Computed values

Calculations on 4H-SiC (P63mc) with Pb on 2.78% of the C sites (1.3×10²¹ cm⁻³) (periodic array of neutral dopants, site beside 4 Si (hexagonal), at the undoped r2SCAN lattice, site symmetry 3m, no spin-orbit coupling) with DFT (r2SCAN) (remark: not checked against measurements; another form is close in energy, and other methods may prefer it) yield a doping shift ΔEv of the lowest-energy component of the split VB edge of -0.211 eV, a spectral weight (SW) of the lowest of the levels split from the top of the valence band of 78 %, a shift caused by doping in the second lowest of the levels split from the top of the valence band of 1.554 eV and a spectral weight carried by the second-lowest component of the split valence band maximum of 15 %.